Simulation summary

solid Ru(C7H9O2)3 (C7H9O2 has SMILES CC(=O)C1=C([O-])CCC1), molecular crystal, space group P21/c, 4 formula units per primitive cell, hypothetical packing copied from the Al analogue by rev-vdW-DF2 → average length of the Ru–O bonds 2.011 Å, shortest intermolecular d(C···H) 2.49 Å, shortest intermolecular d(O···H) 2.25 Å, minimum intermolecular H–H distance 2.13 Å